Sb2TeSeBr2 (Pm, #6) by SCAN+rVV10 → mean atomic volume 31.6 Å^3/atom
BiCr2WO8 (Cmmm, #65), V_O^× defect (next to 2 Cr), 24-atom cell, from the pure elements by DFT (PBEsol) → E_form 2.55 eV